Calculated properties

NbRuAl2 (space group P4/mmm) by HSE06 => C$_{13}$ 113.1 GPa, C$_{33}$ 279.5 GPa, C$_{44}$ 123.9 GPa, Hill-averaged Poisson ratio 0.246, polycrystalline P-wave velocity 6.894 km s⁻¹, isotropic aggregate V$_S$ 4.000 km s⁻¹
LaCsSSe (space group R3m, No. 160) by PBEsol => C$_{13}$ 23.55 GPa, C$_{33}$ 63.34 GPa, C$_{44}$ 20.52 GPa, Hill-averaged Poisson ratio 0.270, polycrystalline P-wave velocity 3.673 km s⁻¹, isotropic aggregate V$_S$ 2.061 km s⁻¹
PbBaF$_4$ (space group P4/mmm, No. 123) by PBEsol => C$_{13}$ 51.72 GPa, C$_{33}$ 105.3 GPa, C$_{44}$ 22.65 GPa, Hill-averaged Poisson ratio 0.342, polycrystalline P-wave velocity 3.990 km s⁻¹, isotropic aggregate V$_S$ 1.957 km s⁻¹
ordered IrAsSe$_{0.75}$S$_{0.25}$ (space group R3, No. 146) by PBEsol => C$_{13}$ 119.9 GPa, C$_{33}$ 306.1 GPa, C$_{44}$ 125.6 GPa, Hill-averaged Poisson ratio 0.246, polycrystalline P-wave velocity 5.455 km s⁻¹, isotropic aggregate V$_S$ 3.167 km s⁻¹
Al$_2$AuTi (space group P4/mmm, No. 123) by HSE06 => C$_{13}$ 87.90 GPa, C$_{33}$ 212.9 GPa, C$_{44}$ 78.55 GPa, Hill-averaged Poisson ratio 0.271, polycrystalline P-wave velocity 5.428 km s⁻¹, isotropic aggregate V$_S$ 3.042 km s⁻¹
Al$_2$AgZr (space group P4/mmm, No. 123) by HSE06 => C$_{13}$ 77.77 GPa, C$_{33}$ 165.2 GPa, C$_{44}$ 78.17 GPa, Hill-averaged Poisson ratio 0.257, polycrystalline P-wave velocity 5.732 km s⁻¹, isotropic aggregate V$_S$ 3.277 km s⁻¹
Mg2SiSn (space group I4/mmm) by PBEsol => C$_{13}$ 42.34 GPa, C$_{33}$ 99.14 GPa, C$_{44}$ 13.36 GPa, free-carrier plasma energy averaged over all directions 9.052 eV, in-plane Drude plasma frequency 9.739 eV, Drude plasma energy ħω_p along the c axis 7.489 eV
K5H4F (space group R-3m) by AM05 => C$_{13}$ 9.00 GPa, C$_{33}$ 31.74 GPa, C$_{44}$ 12.38 GPa, Hill-averaged Poisson ratio 0.209, polycrystalline P-wave velocity 4.436 km s⁻¹, isotropic aggregate V$_S$ 2.691 km s⁻¹
SnGaTi$_2$ (space group I$\bar{4}$m2, No. 119) by PBEsol => C$_{13}$ 47.36 GPa, C$_{33}$ 239.8 GPa, C$_{44}$ 58.15 GPa, free-carrier plasma energy averaged over all directions 3.579 eV, in-plane Drude plasma frequency 3.549 eV, Drude plasma energy ħω_p along the c axis 3.638 eV
MoHf$_2$Sb (space group P4/mmm, No. 123) by PBEsol => C$_{13}$ 99.33 GPa, C$_{33}$ 243.3 GPa, C$_{44}$ 67.00 GPa, free-carrier plasma energy averaged over all directions 4.696 eV, in-plane Drude plasma frequency 4.192 eV, Drude plasma energy ħω_p along the c axis 5.570 eV
PSeCl (space group P3m1, No. 156) by LDA => C$_{13}$ 15.74 GPa, C$_{33}$ 41.03 GPa, C$_{44}$ 14.26 GPa, Hill-averaged Poisson ratio 0.243
AlZn2AuTe4 (space group I-42m, tetragonal) by HSE06 => C$_{13}$ 41.06 GPa, C$_{33}$ 70.35 GPa, C$_{44}$ 30.93 GPa, Hill-averaged Poisson ratio 0.302, polycrystalline P-wave velocity 3.662 km s⁻¹, isotropic aggregate V$_S$ 1.949 km s⁻¹